According to LDA, lanthanum yttrium antimonide (LaYSb2) (P4/mmm) has an E_form of -1.24 eV atom⁻¹.